Q: What does PBE0-D3(BJ)//ωB97X-D3(BJ) give for the gas-phase reaction e + Ag(NH3) → Ag⁺ + NH3 + 2e (remark: not checked against measurements)?
A: The thermodynamic threshold energy at 0 K is 7.87 eV.

Task: estimate the HISS result for Ge dangling bond back-bonded to two Ge and one O near the HfO2/Ge(001) interface (0.3 Å into the Ge from interface 2, the lower (001) face of Ge against HfO2) (remark: one site in one model; the same calculation in HSE06 failed its lab check on Si and SiC).
Answer: Et − Ev (0/-1), Ge 0.28 eV

Task: estimate the RPBE//rev-vdW-DF2 result for the reaction Ni(PF3)4(g) + 2 SiH3N(CH3)2(g) → NiSi2(s) + 4 PF3(g) + 2 CH3NCH2(g) + 4 H2(g), per Ni(PF3)4 consumed (remark: this method missed its lab check, putting depositions too far uphill).
Answer: electronic reaction energy ΔEr 2.87 eV, reaction free energy at 200 °C with each gas at 1 bar -2.37 eV, reaction free energy at 300 °C with each gas at 1 bar -3.31 eV and reaction free energy at 400 °C with each gas at 1 bar -4.25 eV

Q: What does B2GP-PLYP-D3(BJ)//ωB97X-D3(BJ) give for gaseous HfMeF2 (name: difluoro(methyl)hafnium) (remark: not checked against measurements)?
A: The vertical ionization energy is 7.72 eV, the first adiabatic ionization energy is 7.30 eV, the vertical electron affinity is 0.88 eV, the adiabatic electron affinity (AEA) is 0.93 eV and the anion VDE is 0.98 eV.

Task: estimate the optB88-vdW//rev-vdW-DF2 result for C2H6 adsorbed on RhSi(011) (MnP type, b < a < c setting) with Si termination (remark: the same calculation in rev-vdW-DF2 missed its lab check on binding energies).
Answer: ΔG_ads (harmonic approximation, 200 °C, 10 Pa) 0.63 eV, ΔG_ads (harmonic approximation, 300 °C, 10 Pa) 0.82 eV and ΔG_ads (harmonic approximation, 400 °C, 10 Pa) 1.00 eV

Q: What does hybrid DFT (HSE06) give for a vacancy of Ga next to a vacancy of P in zinc-blende GaP (F-43m) (charge +1, spin 1/2, about Cs symmetry, nucleus: P with 4 Ga at 2.36 to 2.38 Å, 3.84 Å from the atom with the most spin) (remark: the isotropic part lacks core polarization)?
A: The smallest-magnitude principal value of the ³¹P hyperfine tensor is 15.6 MHz, the middle principal phosphorus-31 HFC value by magnitude is 16.2 MHz and the largest-magnitude principal value of the ³¹P hyperfine tensor is 64.0 MHz.

Task: estimate the r2SCAN+rVV10 result for the reaction Si-N + H2O → Si-OH + H-N of one molecule with one Si-N bond in Si-rich hydrogenated amorphous silicon nitride (a-SiN:H, 13 at.% H, Si52N56H16 supercell) (at one 1.71 Å bond picked as typical, with the attacked Si bonded to 4 N, and the leaving N to 3 Si at angles of 105° and 117° to the bond) (remark: this method missed its lab check on reaction energies; the glass is a bond-switching model; other bonds change too; the attacked bond doesn't fully break).
Answer: ΔEr with respect to the isolated gas molecule and the empty glass host (exothermic if < 0) 0.22 eV

Q: What does ωB97M-V//r2SCAN+rVV10 give for the etch step *Hf + *OH + HCl(g) + H2O(g) → *Hf-Cl + H2O(g) + H2O(g) (HCl turning OH into H2O, with H2O as the proton's relay) on aminated monoclinic HfO2(001), with 3.8 bridging NH2 and 3.8 bridging OH per nm² (1.06 nm² cell) (remark: not checked against measurements; other bonds change too; the surface is metastable, as it has a lower form)?
A: The overall reaction energy, separated reactants to separated products is 0.82 eV, the reaction energy before product desorption, relative to the separated reactants is -1.91 eV and the E_des of both gaseous products is 2.74 eV.

Measurements on NiSi (Pnma) find a work function of 4.82 eV.
Q: What does r2SCAN+rVV10//rev-vdW-DF2 give for the (111) surface of NiSi (Pnma, no. 62) (outer planes as cut: Ni/Si/Si/Ni at depths of 0.0/0.1/0.2/0.3 Å, axes: 5.2 × 3.4 × 5.6 Å) (remark: not checked against measurements)?
A: The vacuum work function is 4.83 eV.

Task: estimate the RPBE//rev-vdW-DF2 result for the reaction MoCp(CO)2(NO)* + O* → MoCp(CO)(NO)* + CO2* on Mo(321) (remark: only an estimate, as no saddle converged; further bonds break past the saddle).
Answer: Ea relative to separately adsorbed reactants 2.47 eV

Task: estimate the r2SCAN+rVV10 result for a surface O atom (bonded to Ti, and to Hf of the adsorbate; accepting an H bond from O; 0.1 Å above the adsorbate-free surface's top heavy atom) beside reacted Hf(NMe2)4 (turned into C8H25HfN4 (with H from the slab, on O and Ti)) on hydroxylated anatase TiO2(001) slab with 4.7 terminally bound OH per nm² of surface (coverage 0.78 per nm²) (remark: the real surface's full reconstruction is left out; other products may be lower).
Answer: d_O-Ti 1.76 angstrom, O(surface)-Hf(adsorbate) bond distance 2.23 angstrom and H···A hydrogen-bond length (accepted from O) 1.66 angstrom

Q: What does RPBE//rev-vdW-DF2 give for the reaction Cu(P(CH3)3)(acac)* → Cu(acac)* + P(CH3)3* on Al-terminated θ-CuAl2(001) (acac: acetylacetonate) (remark: this method puts whole depositions too far uphill; a bond is so stretched that an adsorbate may be little more than its pieces; the surface itself rearranges)?
A: The reaction energy relative to isolated adsorbed species, without coadsorbate interactions is 0.08 eV.

Q: What does LC-ωPBE-D3(BJ)/SMD//B3LYP-D4 give for the cleavage of the Si–O bond in SiH3-OH by aqueous HF (3 further explicit waters, etchant at 1 mol/L, associative path) (remark: this method missed its lab check; the change with temperature is unreliable)?
A: The log10 of the Eyring rate constant per bond (s⁻¹) at 80 °C and 1 M etchant is 3.7.

Task: estimate the LC-ωPBE-D3(BJ)/SMD//B3LYP-D4 result for Si–O bond cleavage in Si(OH)2F-OSiH3 (a cluster model of SiO2) by HF together with H3O⁺ in aqueous solution (3 further explicit waters, etchant at 1 mol/L, its parts already together, associative path) (remark: this method missed its lab check).
Answer: ΔG(separated reactants → reactant complex) at 25 °C 25.5 kJ/mol, free energy of TS1 (Si–F formation with H transfer) relative to the isolated reactants at 25 °C 59.1 kJ/mol, ΔG(INT1, adduct) at 25 °C relative to separated reactants 37.5 kJ/mol, relative Gibbs energy of the adduct INT2 (25 °C, separated reactants as zero) 33.2 kJ/mol, ΔG(separated reactants → Si-O cleavage TS3) at 25 °C 47.1 kJ/mol and Gibbs free energy of the product complex relative to the separated reactants at 25 °C 26.4 kJ/mol

Task: estimate the hybrid DFT (HSE06) result for V_O defect in the interface region of a-HfO2 on a-InGa3Zn2O8 (4.0 Å into the amorphous InGa3Zn2O8 from interface 2, at a site bonded to 1 Ga + 3 In, Fermi level at the VBM of amorphous InGa3Zn2O8, against O2 molecules) (remark: one site in one model; the defect moves or rebonds away from this site; not converged with the cell's size; not checked against measurements).
Answer: formation energy of the +1 charge state -0.03 eV

Q: What does PBEsol ΔSCF on r2SCAN geometries give for a substitutional Si impurity at the Ga site (SiGa) in zinc-blende AsGa (charge +1, atom: Ga with 4 As at 2.44 to 2.49 Å, 4.0 Å from the defect) (remark: such values missed their lab check, which had only other elements; one k-point can split like atoms by about 0.3 eV)?
A: The Ga 2p binding energy shift with respect to the pristine bulk is 0.26 eV.

Task: estimate the transition-state theory on r2SCAN+rVV10 result for the ligand transfer F* + HI → I* + HF, which hands I to a top Si atom (originally bonded to 3 O and 1 F) on α-cristobalite SiO2(101) with 4.9 F per nm² (1.63 nm² cell) (remark: this method missed its lab check on barriers).
Answer: log10 of the reaction rate per free site (s⁻¹) from the gas at 1 Torr and 150 °C -18.0, log10 of the reaction rate per free site (s⁻¹) from the gas at 1 Torr and 250 °C -14.1, log10 of the reaction rate per free site (s⁻¹) from the gas at 1 Torr and 350 °C -11.4, log10 k_ads→TS (s⁻¹) at 150 °C, adsorbed state as reactant -11.2, log10 k_ads→TS (s⁻¹) at 250 °C, adsorbed state as reactant -6.9 and log10 k_ads→TS (s⁻¹) at 350 °C, adsorbed state as reactant -3.9

Q: What does rev-vdW-DF2 give for adsorbed cyclo[C(CH2CH3)CH2CH2CH2CH2] on the Ni-terminated δ-Ni2Si(100) surface (axes b < a < c)?
A: The nearest-neighbour C_ads–Ni_surf distance is 2.01 angstrom, the nearest-neighbour H_ads–Ni_surf distance is 1.69 angstrom, the maximum C-C bond length within the adsorbate is 1.54 angstrom and the d_C–H of the adsorbed species is 1.23 angstrom.

Task: estimate the r2SCAN on r2SCAN+rVV10 geometries result for the reaction Ca-O + H2O → Ca-OH + H-O of one molecule with one Ca-O bond in non-crystalline CaMgSi2O6 (lowest found in a search over such bonds) (remark: barely checked against measurements; a learned potential made the glass; probably about 0.2 eV too low, to judge by coupled cluster on molecules; the search is unsure in glasses with a metal; the molecule may have easier ways to react).
Answer: ΔE‡ (relative to the separated gas molecule and glass) -0.33 eV

Q: What does transition-state theory with Eckart tunneling on PBE0-D3(BJ)//ωB97X-D3(BJ) give for the exchange reaction TiCl4(g) + SiH(CH3)3(g) → TiHCl3(g) + SiCl(CH3)3(g) (remark: not checked against measurements)?
A: The decadic logarithm of the reaction rate constant in cm³ per molecule per second at 100 °C in the high-pressure limit is -26.8, the decadic logarithm of the reaction rate constant in cm³ per molecule per second at 200 °C in the high-pressure limit is -24.1, the decadic logarithm of the reaction rate constant in cm³ per molecule per second at 300 °C in the high-pressure limit is -22.4 and the decadic logarithm of the reaction rate constant in cm³ per molecule per second at 400 °C in the high-pressure limit is -21.1.

Q: What does r2SCAN + Landauer transport give for the Σ11(113)[1-10] symmetric tilt GB in fcc Ir (remark: this method missed its lab check)?
A: The AR is 0.286 fΩ m², the R̄ is 36.8 % and the conductance per area from the Landauer formula is 1.287 ×10¹⁵ S/m².

Task: estimate the PBEsol on r2SCAN geometries result for Nb_Ta in a-Ru50Ta50 (mean over sites) (remark: not checked against measurements; a learned potential made the glass; only 2 sites gave a value; sites were chosen for an easy hop of the host's atom).
Answer: E_bind to an adjacent Ta vacancy (> 0 for attraction) 0.01 eV and migration energy for exchange with a neighbouring Ta vacancy 0.71 eV

Task: estimate the LAK on r2SCAN geometries result for an O atom (bonded to 1 In and 2 Ga; 3.95 Å from the defect) at an O vacancy holding two H (charge 0; as two H on metals; the missing O was bonded to 1 Ga and 3 Zn; nearest metals Zn at 1.7 Å, Zn at 1.9 Å, Zn at 1.9 Å, Ga at 2.4 Å and In at 3.5 Å) in amorphous In-Ga-Zn oxide (In:Ga:Zn = 1:2:1) (remark: such values missed their lab check; a learned potential made the glass; includes a lasting rearrangement of the glass).
Answer: oxygen-17 quadrupolar coupling C_Q 5.84 MHz

Task: estimate the r2SCAN+rVV10 result for O-deficient, Ba-doped monoclinic Hf0.5Zr0.5O2 (P21/c), 3.12% of cation sites holding Ba and 1.56% of O sites empty for charge neutrality (clamped to the polar phase's (111) plane at -1% biaxial strain, in its own lowest orientation, one quasi-random Zr16Hf15BaO63 cell) (remark: the monoclinic phase is strongly distorted).
Answer: Ba effective coordination number 6.3, mean bond length around Ba 2.563 angstrom, Hf effective coordination number 6.2, mean bond length around Hf 2.105 angstrom, Zr effective coordination number 6.3 and mean bond length around Zr 2.131 angstrom

Task: estimate the a collision-limit estimate on CCSD(T)//PBE0-D3(BJ) result for the gas-phase reaction P(SiMe3)3 → P(SiMe3)2 + SiMe3 (remark: not checked against measurements).
Answer: log10(k∞,max/s⁻¹) at 200 °C -15.8, log10(k∞,max/s⁻¹) at 300 °C -9.4 and log10(k∞,max/s⁻¹) at 400 °C -5.0

Task: estimate the DFT (r2SCAN) result for an H atom (neighbours In at 1.85 Å (which has 4 O), In at 1.97 Å (3 O); nearest O at 2.43 and 2.56 Å) at an O vacancy holding one H (charge -1; as H on metal; the missing O was bonded to 3 In; nearest metals In at 1.5 Å, In at 2.1 Å, In at 2.4 Å, Zn at 2.4 Å and In at 3.6 Å) in a-InZnO (In:Zn = 2:1) (remark: such values missed their lab check, which had only other elements; a learned potential made the glass; it may ionize in a larger cell; metals trap two of the electrons, and in HSE06 such forms are almost never as stable as charge +1; includes a lasting rearrangement of the glass).
Answer: ²H C_Q 0.053 MHz and quadrupolar asymmetry 0.31

Task: estimate the RPBE result for CH3 adsorbed on bare cubic TaN(100), distorted (coverage 0.65 per nm², intact) (remark: the same calculation in r2SCAN+rVV10 missed its lab check; the thin slab distorts; the surface is metastable, as it has a lower form).
Answer: adsorbate binding energy Eb (more negative = stronger binding) -2.14 eV

Task: estimate the r2SCAN-D4/SMD//B3LYP-D4 result for the wet-etch step in which aqueous F⁻ breaks the In-O bond of the In2O3 cluster model InF2(H2O)-OIn(OH)2(H2O) (3 further explicit waters, etchant at 1 mol/L, a path on which the metal first binds the new group) (remark: this method missed its lab check; the change with temperature is unreliable; the metal has fewer neighbors than in many solids, so may react far more easily than its film; the metal may hold too few waters; ωB97M-V's barriers on metals are below measured ones; forms with a further bridge, which can be much lower, were left out).
Answer: log10 of the Eyring rate constant per bond (s⁻¹) at 80 °C and 1 M etchant 5.1

Task: estimate the CCSD(T)-corrected RPA+rSE//r2SCAN+rVV10 result for SiCl4(ads) on β-Si3N4(10-10), surface termination 4.5 NH2/nm² + 4.5 NH/nm² (coverage 0.76 per nm², intact) (remark: not checked against measurements; the cluster correction is less sure than usual).
Answer: adsorbate binding energy Eb (more negative = stronger binding) -0.73 eV

Task: estimate the r2SCAN+rVV10 result for a freestanding Hf0.5Zr0.5O2 membrane with (011) faces and 6 cation layers, derived from the polar oIII polymorph (Pca2_1) (polar axis c, Hf and Zr in alternate planes, with 1 × (F⁻ added on the positive face and O replaced by F on the negative face) per 37 Å² cell) (remark: not checked against measurements; the k-mesh can miss a band edge).
Answer: surface ionization energy at the positive end of the polarization 8.08 eV, IE of the P⁻ face 6.19 eV, EA of the positively polarized surface 4.11 eV, E_vac − E_CBM at the negative polar face 2.22 eV and computed band gap (counting any surface states) 3.97 eV

Task: estimate the HSE06 on r2SCAN geometries result for an In atom (neighbours O at 2.05, 2.05, 2.13, 2.19 and 2.23 Å; nearest metal Ga at 3.11 Å; 4.66 Å from the defect) at an O vacancy (charge +1; the missing O was bonded to 3 Ga; nearest metals Ga at 1.8 Å, Ga at 2.3 Å, Ga at 2.7 Å, Ga at 2.9 Å and Ga at 3.0 Å) in a-InGaO (In:Ga = 1:2) (remark: not checked against measurements; a learned potential made the glass; it may ionize in a larger cell; this method's Ga and In couplings were 30 to 70% too small in two measured radicals; the isotropic part lacks core polarization; this form is never the stable one in HSE06).
Answer: A_iso(¹¹⁵In) 122 MHz, smallest-magnitude principal value of the ¹¹⁵In hyperfine tensor 120 MHz, ¹¹⁵In hyperfine interaction along the principal axis of second-strongest coupling 120 MHz and ¹¹⁵In HFCC (largest-magnitude principal component) 127 MHz

Task: estimate the r2SCAN+rVV10 result for wurtzite Al0.75Sc0.25N with Si on 18.8% of the cation sites and compensating vacancies on 6.25% of the cation sites (stress-free, one quasi-random Al24Sc12Si9N48 cell).
Answer: c-axis longitudinal acoustic velocity with piezoelectric stiffening 8.82 km s⁻¹